{"compound": "C₂Mo₃N₄PtTa₄", "space_group": "P-6m2, no. 187", "method": "PBEsol", "atomic volume [Å³/atom]": 11.2}
{"compound": "Cs₃Ge₈Ni₈Sr₂", "space_group": "P4/mmm, no. 123", "method": "r2SCAN+rVV10", "density [g/cm3]": 5.51, "E_compound − E_competing phases [meV atom⁻¹]": 168, "cohesive energy (E_coh) [eV per atom]": 3.97, "density of states at the Fermi level [per eV per atom]": 0.65}
{"compound": "O₆TeW", "space_group": "R-3, no. 148", "method": "r2SCAN+U", "remark": "the crystal is unstable", "reaction energy for O₂ evolution [eV per molecule]": 0.58}
{"compound": "Ho₂Ru₂ScSi₃", "space_group": "Amm2, no. 38", "method": "r2SCAN", "formation energy from the elements [eV per atom]": -0.93}